bare TiN(100), reaction [C4H9O3P]H* + MoF6 → [C4H9O3P]MoF5* + HF at a full inhibitor layer of butylphosphonic acid (bound by BuPO3H2 → PC4H10O3* + ½ H2; 5.6 per nm²), 1.78 nm² cell by optB88-vdW//r2SCAN+rVV10 (remark: not checked against measurements; from a constrained structure, not a true saddle; its electronic state is in doubt; the adsorbed precursor is ionized, so this holds only at about one per cell) → activation barrier (from the adsorbed state) 4.44 eV
non-crystalline HfO2 with 6.7 F atoms per square nanometre, ligand transfer F* + Si(CH3)4 → CH3* + SiF(CH3)3, which hands CH3 to a top Hf atom (originally bonded to 5 F and 1 O), 1.19 nm² cell by HSE06-D3(BJ)//r2SCAN+rVV10 (remark: r2SCAN+rVV10 missed its lab check on barriers; one patch of a glass that a learned potential made; the surface is metastable, as it has a lower form) → activation barrier (from the adsorbed state) 2.16 eV, transition-state energy (relative to the separated reactants) 1.33 eV, reverse barrier (from the adsorbed products) 1.13 eV, overall barrier (largest rise from any state to a later one, desorption included) 2.16 eV
clean Si0.75Ge0.25(001)-2×1, strained to the lattice of Si (−1.0%), reaction Si2H6(g) → Si2H5* + H* (dissociative adsorption; Si2H5 goes to the Ge atom and H to the Si atom) at the two atoms of one dimer (bare Si and bare Ge), 2.36 nm² cell by HSE06-D3(BJ)//r2SCAN+rVV10 (remark: r2SCAN+rVV10 missed its lab check on barriers; one random arrangement of the alloy) → activation barrier (from the adsorbed state) 0.35 eV, transition-state energy (relative to the separated reactants) -0.48 eV, reverse barrier 1.84 eV, overall barrier (largest rise from any state to a later one) 0.35 eV
OH-terminated amorphous SiO2 (4.1 OH/nm²), reaction O-H* + O-Ru(C5H5)* → (O)2Ru* + CpH (later ligand exchange; following O-H* + RuCp2 → O-Ru(C5H5)* + CpH; the grafted Ru is bonded to one O and one OH of the surface), 1.45 nm² cell by HSE06-D3(BJ)//r2SCAN+rVV10 (remark: r2SCAN+rVV10 missed its lab check on barriers; a spin crossing wasn't calculated; may be largely strain; one patch of a glass that a learned potential made) → activation barrier 1.27 eV, reverse barrier (from the adsorbed products) 0.30 eV, overall barrier (largest rise from any state to a later one, desorption included) 3.63 eV
H-passivated Ge(111), reaction Si2H6(g) + H* → Si2H5* + H2(g) (exchange with a surface group; the molecule's Si atom gives one of its own H atoms to the leaving group, and takes the surface's) at a surface Ge atom, 1.25 nm² cell by HSE06-D3(BJ)//r2SCAN+rVV10 (remark: not checked against measurements) → activation barrier (from the adsorbed state) 2.15 eV, transition-state energy (relative to the separated reactants) 1.80 eV, reverse barrier (from the adsorbed products) 2.47 eV, overall barrier (largest rise from any state to a later one, desorption included) 2.15 eV
NH2/NH-terminated β-Si3N4(0001) (6.0 NH2 nm⁻², 6.0 NH nm⁻²), reaction N-H* + Zr(NEtMe)4 → N-Zr(NEtMe)3* + HNEtMe (first ligand exchange), 1.50 nm² cell by RPBE//r2SCAN+rVV10 (remark: r2SCAN+rVV10 missed its lab check on barriers) → activation barrier (from the adsorbed state) 1.06 eV, transition-state energy (relative to the separated reactants) 2.34 eV, reverse barrier (from the adsorbed products) 0.26 eV
Si0.5Ge0.5(100)(2×1) with one Cl per dimer atom, etch step (*Ge)2GeCl2 + HCl(g) → (*Ge)GeCl3 + *GeH (HCl breaking the Ge-Ge back bond; once the site has reacted with 1 Cl2), at a site where one Ge atom starts bonded to Cl at 2.14, Cl at 2.25, Ge at 2.43, Ge at 2.53 Å, 1.22 nm² cell by HSE06-D3(BJ)//r2SCAN+rVV10 with a ωB97M-V cluster correction (remark: r2SCAN+rVV10 missed its lab check on barriers; includes the strain of a crowded layer; one random arrangement of the alloy) → activation barrier (from the adsorbed state) 1.41 eV, transition-state energy (relative to the separated reactants) 1.15 eV, reverse barrier 1.91 eV
rebonded SB steps on clean Si(001)-(2×1), reaction SiH2Cl2(g) → SiHCl2* + H* (dissociative adsorption) at the two atoms of the upper terrace's last dimer (bare Si and bare Si), 4.73 nm² cell by RPBE//r2SCAN+rVV10 (remark: r2SCAN+rVV10 missed its lab check on barriers; the steps were kept buckled, though a level form with spins is lower in some methods) → activation barrier (from the adsorbed state) 0.11 eV, transition-state energy (relative to the separated reactants) 0.35 eV, reverse barrier 1.96 eV, overall barrier (largest rise from any state to a later one) 0.35 eV
pristine anatase TiO2(101), etch step *TiBr + HBr(g) → *TiBr-Br + H (on 1 O) (HBr splitting its H-Br bond; once the site has reacted with 1 HBr), 1.16 nm² cell by r2SCAN+rVV10 (remark: not checked against measurements; no saddle was found; the barrier from the intact adsorbed state is unknown) → activation barrier (from the start of the path) 0.00 eV
stepped 4H-SiC(000-1) surface with bilayer steps, H-terminated except at the reaction site, reaction Cl* + H* → HCl(g) (recombinative desorption) at two neighbouring atoms of a step's edge (Si-Cl and Si-H), 2.62 nm² cell by r2SCAN+rVV10 (remark: this method missed its lab check on barriers; a spin crossing wasn't calculated; no saddle was found) → activation barrier 4.14 eV
a-Al2O3 with a surface OH coverage of 7.2 per nm², reaction GaCl3 → GaCl2* + Cl*, 1.11 nm² cell by optB88-vdW//r2SCAN+rVV10 (remark: r2SCAN+rVV10 missed its lab check on barriers; a higher saddle may lie on the way; includes a surface proton's move; one patch of a glass that a learned potential made; other bonds change too; the slab has a lower form) → activation barrier (from the adsorbed state) 0.39 eV
H-covered, 2×2-reconstructed In0.5Ga0.5P(001) surface, reaction AsH3(g) + H* → AsH2* + H2(g) (exchange with a surface group; the molecule's H atom bonds to the surface group's H atom, and the rest of the molecule stays on the surface) at a surface P atom, one H on each dimer, 1.28 nm² cell by rev-vdW-DF2//r2SCAN+rVV10 (remark: not checked against measurements; one random arrangement of the alloy) → activation barrier (from the adsorbed state) 1.22 eV, transition-state energy (relative to the separated reactants) 0.93 eV, reverse barrier (from the adsorbed products) 0.69 eV, overall barrier (largest rise from any state to a later one, desorption included) 1.22 eV